Computed values

r2SCAN gives Zr(PO4)F (space group C2/c) an E(VB) − E(VB−1) of 0.00 eV.
r²SCAN+rVV10 predicts that Cs2PtBrCl5 (space group I4mm) has an E(VB) − E(VB−1) of 0.00 eV.
r2SCAN predicts that Ca₂ZnWN₄ (space group Pmn2₁, orthorhombic) has an E(VB) − E(VB−1) of 0.00 eV.
r2SCAN predicts that LiHoW₂O₈ (space group P2/c, monoclinic) has an E(VB) − E(VB−1) of 0.00 eV.
r2SCAN gives Dy3CuSnS7 (space group P63) an E(VB) − E(VB−1) of 0.00 eV.
r²SCAN+rVV10 predicts that RbAgZrSe₃ (space group P2₁/m, monoclinic) has an E(VB) − E(VB−1) of 0.30 eV.
r2SCAN gives BaSrCaWO6 (space group Cm) an E(VB) − E(VB−1) of 0.06 eV.
r²SCAN+rVV10 gives anti-Ruddlesden-Popper Ca4Sb2O (space group I4/mmm) an E(VB) − E(VB−1) of 0.00 eV.
r²SCAN+rVV10 gives CsLaGeS4 (space group P21/m) an E(VB) − E(VB−1) of 0.20 eV.
r2SCAN gives Ag6W3O8(TeO3)4 (space group C2/c) an E(VB) − E(VB−1) of 0.00 eV.
r²SCAN+rVV10 predicts that CsRbH2Cl4 (space group I422) has an E(VB) − E(VB−1) of 0.00 eV.
r²SCAN+rVV10 gives C₈H₈Cl₂N₂ (space group P2₁/c, monoclinic) an E(VB) − E(VB−1) of 0.00 eV.
r2SCAN gives BiRuTe (space group P2₁/c, monoclinic) an E(VB) − E(VB−1) of 0.18 eV.
r²SCAN+rVV10 gives C₁₆H₁₄N₂O₄Pb (space group C2/c, monoclinic) an E(VB) − E(VB−1) of 0.27 eV.
r²SCAN+rVV10 predicts that TlSbP2Se6 (space group P21) has an E(VB) − E(VB−1) of 0.09 eV.
r2SCAN predicts that Ca₄P₆O₁₉ (space group P-1, triclinic) has an E(VB) − E(VB−1) of 0.01 eV.
r²SCAN+rVV10 predicts that Cs₇NbIn₃As₅ (space group P-1, triclinic) has an E(VB) − E(VB−1) of 0.01 eV.
r²SCAN+rVV10 gives KLiZn₂Cl₆ (space group C2/c, monoclinic) an E(VB) − E(VB−1) of 0.00 eV.
r²SCAN+rVV10 gives CsSmSnS₃ (space group P2₁/m, monoclinic) an E(VB) − E(VB−1) of 0.91 eV.
r²SCAN+U gives Na₃Co(NO₂)₆ (space group R-3, rhombohedral) an E(VB) − E(VB−1) of 0.00 eV.
r2SCAN predicts that ScTa(PO₄)₂(SO₄) (space group Cc, monoclinic) has an E(VB) − E(VB−1) of 0.21 eV.
r2SCAN predicts that LiTlPtF6 (space group P-31c) has an E(VB) − E(VB−1) of 0.09 eV.
r²SCAN+rVV10 predicts that WMoTe₂Se₂ (space group P3m1, trigonal) has an E(VB) − E(VB−1) of 0.15 eV.
r²SCAN+rVV10 gives C₈H₁₀Cu₂I₃NO₂ (space group P-1, triclinic) an E(VB) − E(VB−1) of 0.35 eV.